Computed values

With GGA-PBE, we obtain for orthorhombic Ta3Co2Si3 (Cmcm, #63) a density of 11.16 g/cm³, an energy above competing phases of 26 meV/atom, a cohesive energy of 6.67 eV/atom and a states at Fermi level of 0.61 per eV per atom.
With r2SCAN+rVV10, we obtain for tetragonal Pa2VO6 (P42/mnm, #136) a density of 8.00 g/cm³, an energy above competing phases of 41 meV/atom and a cohesive energy of 7.46 eV/atom.
Calculations on orthorhombic manganese dibromide (Pna21, #33) with r2SCAN+U+rVV10 yield a density of 3.84 g/cm³. Experiment gives MnBr2 (CdI2 type, P-3m1) a density of 4.385 g/cm³ (298 K, pycnometry in toluene).
Calculations on LiVO2F2 (I41md) with r2SCAN+rVV10 yield a density of 3.41 g/cm³, an energy above competing phases of 68 meV/atom and a cohesive energy of 5.14 eV/atom.
With r2SCAN+U, we obtain for LiAgFe2O4 (P-3m1) a density of 5.59 g/cm³ and an energy above competing phases of 17 meV/atom.
Calculations on Ruddlesden-Popper Sr2FeO4 with r2SCAN+rVV10 yield a density of 5.43 g/cm³, an energy above competing phases of -20 meV/atom, a cohesive energy of 5.48 eV/atom and a states at Fermi level of 0.11 per eV per atom.
Calculations on orthorhombic nickel dichloride (Pnnm, #58) with r2SCAN+U+rVV10 yield a density of 3.79 g/cm³ and an energy above competing phases of 60 meV/atom. As measured, NiCl2 (hexagonal, R-3m) has a density of 3.55 g/cm³ (298 K).
Calculations on tetragonal HgP2N4 (I-4, #82) with r²SCAN yield a density of 6.35 g/cm³, an energy above competing phases of 105 meV/atom and a cohesive energy of 3.99 eV/atom.